First-principles data

With HSE06 on r²SCAN+rVV10 geometries, we obtain for tetragonal (P42/nmc) Hf0.5Zr0.5O2:Er with Er at a cation-site fraction of 6.25% and compensating V_O at an O-site fraction of 1.56% (in-plane lattice fixed to the polar phase's (111) plane at -2% biaxial strain, most stable orientation of this phase, one Hf15Zr15Er2O63 special quasirandom structure) (remark: the same calculation in r2SCAN+rVV10 missed its lab check; the tetragonal cell is distorted, and is tetragonal only on average) a relative energy with respect to the ferroelectric Pca2_1 film of -3.9 meV per formula unit. Calculations on polar orthorhombic Hf0.5Zr0.5O2 (space group 29) with cation-site Sr at 3.12% and compensating O vacancies on 1.56% of the O sublattice (in-plane lattice fixed to the polar phase's (111) plane at 0% biaxial strain, most stable orientation of this phase, one Zr16Hf15SrO63 special quasirandom structure) with r²SCAN+rVV10 (remark: not checked against measurements) yield a relative energy with respect to the ferroelectric Pca2_1 film of 0.0 meV per formula unit. Calculations on tetragonal P42/nmc HfO2 (in-plane lattice fixed to the polar phase's (101) plane at +3% biaxial strain, most stable orientation of this phase) with DFT (r2SCAN) (remark: the same calculation in r2SCAN+rVV10 missed its lab check; the tetragonal cell is distorted, and is tetragonal only on average) yield a relative energy with respect to the ferroelectric Pca2_1 film of 25.3 meV per formula unit. Calculations on antipolar orthorhombic (Pbca) Hf0.5Zr0.5O2 with Ga on 12.5% of the cation sites and compensating vacancies on 3.12% of the O sites (clamped to the polar phase's (111) plane at +2% biaxial strain, in its own lowest orientation, one quasi-random Hf14Zr14Ga4O62 cell) with DFT (PBEsol) (remark: not checked against measurements; the polar phase is strongly distorted) yield a relative energy with respect to the ferroelectric Pca2_1 film of 39.6 meV per formula unit.